First-principles data

crystal	space group	system	method	magnetic moment [μB per atom]
HfZrVSe₆	No. 146	constrained to the HfZrVS₆ lattice	HSE06+D3(BJ)	0.16
SmLa2O4Cl	P4/mmm	-	PBEsol+SOC	0.62
SrMnNiGa₂	No. 5	-	HISS	0.75
Co2P2O7	P21/c	-	LAK	0.55
BaMnOsO6	P312	-1.5% biaxial strain in the (0001) plane	HSEsol	0.56
β-MnO₂	-	+1.5% (001) biaxial strain	DFT (LDA)	0.00
MnPtCuAl	No. 216	parallel spins	vdW-DF2	0.95
KRuO3	P21/m	-	DFT (LDA)	0.03
V₂FeNi₃	No. 123	-	DFT-PBEsol	0.51
Mg₄MnCd₃S₄Te₄	No. 8	-	PBEsol+SOC	0.31
TlPrCdSe₃	No. 63	-	DFT-PBEsol	0.33
Mn₂NiGaN	No. 123	-	rSCAN	0.90
MnCoBi₃	No. 65	under +1.8% shear between [001] and [010]	DFT-r2SCAN	0.88
Cu2FeAlO4	P-3m1	+3% biaxial strain in the (10-10) plane	DFT-PBEsol	0.12
UPdAs₂	No. 129	-	DFT (LDA)	0.27
Fe₇Sn	No. 139	-2% uniaxial strain parallel to [001]	DFT-PBEsol	1.95
Ni2Pt7	Fmmm	-	DFT (LDA)	0.26
CuFeBr₂I₂	No. 1	+2% (001) biaxial strain	HSE03	0.00
FePdB₂	No. 74	-	r2SCAN+rVV10	0.27
MnFe4Co2Pd	I4/mmm	-	DFT-HSE06	2.51
Cu₄CoAl₅	No. 123	-	DFT-r2SCAN	0.07
Mn3NbHg8	P3m1	at 10 GPa	DFT-r2SCAN	0.85
Ti₂MnPt₂CoAl₂	No. 21	P4̄m2 ordered phase	DFT-PBEsol	0.14
FePd₂Cu	No. 139	parallel spins	DFT-PBEsol	0.93